DFT results

monoclinic GaAl2N3 in Cm, No. 8, Cm configuration, 50% heteroatomic pairs; PBE+D3 (remark: doubtful: it includes the strain energy of another functional's geometry); heat of formation -1.09 eV/atom
orthorhombic YSc2InN4 in Pmmm, No. 47; vdW-DF (remark: doubtful: it includes the strain energy of another functional's geometry); heat of formation -1.47 eV/atom
Ga3AlO6 in R-3; DFT-PBE; heat of formation -2.11 eV/atom
hexagonal ordered Si0.5Sn0.5 in P6_3mc, No. 186; revTPSS (remark: doubtful: it includes the strain energy of another functional's geometry); heat of formation 0.17 eV/atom
CuCl2 in P4/mmm; SevenNet-0 (machine-learned potential) (remark: doubtful: it includes the strain energy of another functional's geometry); heat of formation -0.38 eV/atom; vs expt.: CuCl2 (C2/m): formation enthalpy -220.1 kJ/mol (298 K)
hexagonal ordered InSe0.5S0.5 in P-6m2, No. 187; SevenNet-l3i5+D3(BJ) (machine-learned potential); heat of formation -0.54 eV/atom
CaYAlO4 in I4mm; DFT-PBEsol (remark: doubtful: it includes the strain energy of another functional's geometry); heat of formation -3.41 eV/atom
AgPt2BiO4 in I4/mmm; DFT-PBE (remark: doubtful: it includes the strain energy of another functional's geometry); heat of formation -0.28 eV/atom